Computed values

Calculations on Nb2SbV (space group No. 40) with r²SCAN yield a N_4d(E_F) of Nb in states/(eV·Nb atom) of 0.38, a N_3d(E_F) of V in states/(eV·V atom) of 0.71, a N_5s(E_F) of Sb in states/(eV·Sb atom) of 0.004 and a N_5p(E_F) of Sb in states/(eV·Sb atom) of 0.028.